rhombohedral La2Mg17 (#166) by rev-vdW-DF2 (remark: doubtful: it includes the strain energy of another functional's geometry) => energy of formation -0.1 eV per atom
Ti3CoB8 (P6/mmm) by DFT (PBE) => energy of formation -0.8 eV per atom